crystal	case	functional	remark	isotropic hyperfine constant a(²⁹Si) [MHz]	A_dip(²⁹Si) (A∥ = A_iso + 2A_dip) [MHz]
α-quartz silicon dioxide	substitutional Fe on the Si site (Fe_Si), charge +1, spin 3/2, about C2 symmetry, nucleus: Si with 4 O at 1.59 to 1.66 Å, 3.21 Å from the atom with the most spin, mean of 2 alike	r2SCAN on HSE06 geometries	the isotropic part lacks core polarization	-11.2	-1.38